## reaction IrCp(CO)2* + O* → IrCp(CO)* + CO2* on Ir(211)
harmonic transition-state theory on r²SCAN+rVV10//rev-vdW-DF2 results
remark: the same calculation in rev-vdW-DF2 missed its lab check on barriers; a lower path, on which other bonds change too, may exist; only an estimate, as no saddle converged
lg(k_rev/s⁻¹) at 300 °C, site-normalised, unit coverages: 0.4

## reaction NH* → H* + N* on Al/Ni-terminated NiAl(110) precovered with 10.7 O per nm², surface cell area 0.94 nm²
harmonic transition-state theory on RPBE//rev-vdW-DF2 results
remark: the surface itself rearranges
lg(k_rev/s⁻¹) at 300 °C, site-normalised, unit coverages: 3.9

## Mo(CH3C(CH2)(CH3)N)((CH3)3CN)(ads) → Mo((CH3)3CN)(ads) + CH3C(CH2)(CH3)N(ads) on Mo(110)
harmonic transition-state theory on r²SCAN+rVV10//rev-vdW-DF2 results
remark: the same calculation in rev-vdW-DF2 missed its lab check on barriers; a bond is so stretched that an adsorbate may be little more than its pieces; a ligand is bound by another atom than usual; the saddle has no imaginary mode on a rigid slab; the barrier may be too low, as DFT didn't follow the whole path
lg(k_rev/s⁻¹) at 300 °C, site-normalised, unit coverages: 5.9

## SiH3N(CH3)2* → N(CH3)2* + SiH3* over the Si-terminated (011) facet of IrSi (b < a < c)
harmonic transition-state theory on RPBE//rev-vdW-DF2 results
remark: it probably has a faster way to split; only an estimate, as no saddle converged
lg(k_rev/s⁻¹) at 300 °C, site-normalised, unit coverages: 1.7
log10 of the reactive sticking probability at 300 °C: -4.0

## MoF6* → MoF5* + F* on Si-terminated tetragonal MoSi2(112) with 9.7 F/nm² preadsorbed, surface cell area 1.24 nm²
harmonic transition-state theory on r²SCAN+rVV10//rev-vdW-DF2 results
remark: the same calculation in rev-vdW-DF2 missed its lab check on clean surfaces' barriers; the surface itself rearranges; the layer rearranges into a higher form than its reference, and a lower one may exist; an adsorbed state may be short-lived; it may split as it lands; the barrier may be too high, as the path starts above the reactants' lowest state; may include a further rebuilding of the surface
lg(k_rev/s⁻¹) at 300 °C, site-normalised, unit coverages: 10.4

## the reaction CH2C* → CHC* + H* on Si-terminated tetragonal WSi2(112)
harmonic transition-state theory on rev-vdW-DF2 results
remark: this method missed its lab check on barriers
lg(k_rev/s⁻¹) at 300 °C, site-normalised, unit coverages: 2.1

## reaction I2* → 2 I* on Al-terminated θ-CuAl2(001)
harmonic transition-state theory on RPBE//rev-vdW-DF2 results
remark: the path may rise further; only an estimate, as no saddle converged; a reactant or product has no intact minimum
lg(k_rev/s⁻¹) at 300 °C, site-normalised, unit coverages: -1.0

## reaction HF* → F* + H* on N-terminated ε-TaN(10-11)
harmonic transition-state theory on r²SCAN+rVV10//rev-vdW-DF2 results
remark: the same calculation in rev-vdW-DF2 missed its lab check on barriers; no saddle, as the path falls straight to the products; a reactant or product has no intact minimum
lg(k_rev/s⁻¹) at 300 °C, site-normalised, unit coverages: -10.4

## reaction AlH2(Cp)* → AlH2* + (Cp)* on Al-terminated γ-TiAl(110)
harmonic transition-state theory on optB88-vdW//rev-vdW-DF2 results
remark: the same calculation in rev-vdW-DF2 missed its lab check on barriers
lg(k_rev/s⁻¹) at 300 °C, site-normalised, unit coverages: 9.9
log10 of the reactive sticking probability at 300 °C: 0.0

## elementary step *Al(acac)I → *AlI + *acac over Al/Rh-terminated RhAl(110), acac: acetylacetonate
harmonic transition-state theory on optB88-vdW//rev-vdW-DF2 results
remark: the same calculation in rev-vdW-DF2 missed its lab check on barriers
lg(k_rev/s⁻¹) at 300 °C, site-normalised, unit coverages: 10.9

## the reaction SiF3N(CH3)2* → N(CH3)2* + SiF3* on Si-terminated TaSi2(10-12)
harmonic transition-state theory on RPBE//rev-vdW-DF2 results
lg(k_rev/s⁻¹) at 300 °C, site-normalised, unit coverages: 3.0
log10 of the reactive sticking probability at 300 °C: -14.2

## surface reaction H2(ads) + Cl(ads) → HCl(ads) + H(ads) on Ru(0001) bearing 6.9 preadsorbed Cl per nm², surface cell area 1.02 nm²
harmonic transition-state theory on RPBE//rev-vdW-DF2 results
remark: an adsorbed state may be short-lived
lg(k_rev/s⁻¹) at 300 °C, site-normalised, unit coverages: 0.9

## COH_ads → CO_ads + H_ads on aluminum-terminated Al3Ta(110)
harmonic transition-state theory on RPBE//rev-vdW-DF2 results
remark: a lower minimum than the products' lies just after the saddle
lg(k_rev/s⁻¹) at 300 °C, site-normalised, unit coverages: 0.3

## loss of one Cl atom from adsorbed SiCl3CH3 to the Cu(111) surface, leaving SiCl2CH3* and Cl*
harmonic transition-state theory on RPBE//rev-vdW-DF2 results
lg(k_rev/s⁻¹) at 300 °C, site-normalised, unit coverages: 1.1
log10 of the reactive sticking probability at 300 °C: -18.6

## surface step cyclo[CH(SiH)CHCHCHCH]* → (Cp)* + SiH* on the Si-terminated C54-TiSi2(111) surface
harmonic transition-state theory on optB88-vdW//rev-vdW-DF2 results
remark: the same calculation in rev-vdW-DF2 missed its lab check on barriers; the surface itself rearranges
lg(k_rev/s⁻¹) at 300 °C, site-normalised, unit coverages: 7.3

## the reaction SiHN(CH3)2* → SiN(CH3)2* + H* on W(110)
harmonic transition-state theory on r²SCAN+rVV10//rev-vdW-DF2 results
remark: the same calculation in rev-vdW-DF2 missed its lab check on barriers
lg(k_rev/s⁻¹) at 300 °C, site-normalised, unit coverages: 6.4

## the reaction (Cp)* → cyclo[CCHCHCHCH]* + H* on Si-terminated NbSi2(10-12)
harmonic transition-state theory on rev-vdW-DF2 results
remark: this method missed its lab check on barriers; the surface itself rearranges
lg(k_rev/s⁻¹) at 300 °C, site-normalised, unit coverages: 1.9

## CH3CH2CH3* -> CH3CH2CH2* + H* on PtSi(011) with Si termination, in the b < a < c setting
harmonic transition-state theory on RPBE//rev-vdW-DF2 results
lg(k_rev/s⁻¹) at 300 °C, site-normalised, unit coverages: -7.7
log10 of the reactive sticking probability at 300 °C: -17.0

## formation of Rh(CH3C(O)CHC(CH2)O)(acac)2* + H* from Rh(acac)3* on Rh(111), acac: acetylacetonate
harmonic transition-state theory on RPBE//rev-vdW-DF2 results
lg(k_rev/s⁻¹) at 300 °C, site-normalised, unit coverages: 11.5
log10 of the reactive sticking probability at 300 °C: -26.2

## dissociation step *Al(C2H5)3I → *Al(C2H5)2I + *C2H5 on the (111) facet of Al3Sc terminated by both Al and Sc
harmonic transition-state theory on optB88-vdW//rev-vdW-DF2 results
remark: the same calculation in rev-vdW-DF2 missed its lab check on barriers; an adsorbate has partly split; no saddle, as the path falls straight to the products
lg(k_rev/s⁻¹) at 300 °C, site-normalised, unit coverages: 3.3

## the reaction SiI2OCH(CH2N(CH3)2)(CH3)* → dmap* + SiI2* on Ni/Si-terminated NiSi(111), dmap: 1-dimethylamino-2-propoxide
harmonic transition-state theory on rev-vdW-DF2 results
remark: this method missed its lab check on barriers; the surface itself rearranges; a bond is so stretched that an adsorbate may be little more than its pieces
lg(k_rev/s⁻¹) at 300 °C, site-normalised, unit coverages: 3.6

## the reaction Co(cyclo[CCHCHCHCH])(Cp)* → Co(Cp)* + cyclo[CCHCHCHCH]* on Co(0001)
harmonic transition-state theory on r²SCAN+rVV10//rev-vdW-DF2 results
remark: the same calculation in rev-vdW-DF2 missed its lab check on barriers; the saddle has no imaginary mode on a rigid slab; its magnetic state may differ from rev-vdW-DF2's
lg(k_rev/s⁻¹) at 300 °C, site-normalised, unit coverages: 13.0

## CO(a) → C(a) + O(a) over the Co/Si-terminated CoSi(100) facet
harmonic transition-state theory on optB88-vdW//rev-vdW-DF2 results
remark: the same calculation in rev-vdW-DF2 missed its lab check on barriers; the surface itself rearranges
lg(k_rev/s⁻¹) at 300 °C, site-normalised, unit coverages: 0.9

## CH3CH(CH3)NCHCH3_ads → CH3CH(CH3)NCCH3_ads + H_ads on silicon-terminated CoSi2(111)
harmonic transition-state theory on RPBE//rev-vdW-DF2 results
remark: the barrier may be too low, as DFT didn't follow the whole path
lg(k_rev/s⁻¹) at 300 °C, site-normalised, unit coverages: 4.7
log10 of the reactive sticking probability at 300 °C: -10.2

## Al(CH3)2BrCl_ads → Al(CH3)2Br_ads + Cl_ads on aluminum-terminated Al3Ti(110)
harmonic transition-state theory on optB88-vdW//rev-vdW-DF2 results
remark: the same calculation in rev-vdW-DF2 missed its lab check on barriers; an adsorbate has partly split; the path may rise further; only an estimate, as no saddle converged; further bonds break past the saddle
lg(k_rev/s⁻¹) at 300 °C, site-normalised, unit coverages: 8.8

## decomposition of *SiClN(CH3)2 to *N(CH3)2 and *SiCl over ScSi(010) terminated by both Sc and Si (lattice constants c < a < b)
harmonic transition-state theory on RPBE//rev-vdW-DF2 results
remark: a bond is so stretched that an adsorbate may be little more than its pieces; a reactant or product has no intact minimum; further bonds break past the saddle
lg(k_rev/s⁻¹) at 300 °C, site-normalised, unit coverages: -0.1

## reaction star-C4* → CCC* + C* on Ni-terminated δ-Ni2Si(100) (axes b < a < c), star-C4: three bare carbon atoms around a fourth
harmonic transition-state theory on RPBE//rev-vdW-DF2 results
lg(k_rev/s⁻¹) at 300 °C, site-normalised, unit coverages: 2.1

## reaction Co(NO)* → Co* + NO* on Al/Co-terminated CoAl(110)
harmonic transition-state theory on rev-vdW-DF2 results
remark: this method missed its lab check on barriers; the program warned about an electronic state; the saddle has no imaginary mode on a rigid slab; an earlier saddle may be higher
lg(k_rev/s⁻¹) at 300 °C, site-normalised, unit coverages: 9.7